Calculated properties

| compound | space group | case | functional | remark | result |
|---|---|---|---|---|---|
| tetragonal TaSn | I4/mmm, No. 139 | - | vdW-DF3-opt1 | - | DOS within ~0.4 eV of E$_{F}$ 0.705 states/eV per atom |
| orthorhombic NbWMo$_{4}$ | Cmm2, No. 35 | - | SevenNet-l3i5 (machine-learned potential) | - | mean atomic volume 16.3 A^3/atom |
| tetragonal MnCu$_{2}$Ga | P4/mmm, No. 123 | - | r2SCAN | not the ground state | lowest zone-center optical phonon frequency (negative if imaginary) 146.9 cm⁻¹ |
| ScZr2MgN | P4/mmm | on the lattice of ScZr2ZnN | rev-vdW-DF2 | - | DOS within ~0.2 eV of E$_{F}$ 0.462 states/eV per atom |
| monoclinic CsBeBrCl$_{2}$ | Cc, No. 9 | -1.2% uniaxial strain parallel to [100] | PBEsol | - | lowest zone-center optical phonon frequency (negative if imaginary) 32.95 cm⁻¹; mean electronic dielectric constant ε$_{∞}$ 2.702; directionally averaged long-wavelength refractive index 1.644 |
| trigonal Na$_{3}$H$_{2}$F | P$\bar{3}$m1, No. 164 | - | r2SCAN | - | cell parameter a 3.333 angstrom; cell length c 8.168 angstrom; mass per unit volume 1.901 g/cm3; mean distance to the closest neighbouring atom 2.350 angstrom; average distance from Na to its 6 nearest neighbors 2.358 angstrom |
| trigonal MgHg$_{5}$Se$_{4}$Te$_{2}$ | P31m, No. 157 | - | TASK | - | calculated band gap E$_{g}$ 0.53 eV |
| Zr2Cu2Si2AsP | P4mm | - | HSE06 | - | C$_{33}$ 207.4 GPa; C$_{44}$ 95.39 GPa; Hill-averaged Poisson ratio 0.223; isotropic aggregate V$_{P}$ 6.504 km s⁻¹; transverse acoustic velocity v$_{T}$ in polycrystalline form 3.885 km s⁻¹; Debye temperature from elastic wave velocities 511.9 K |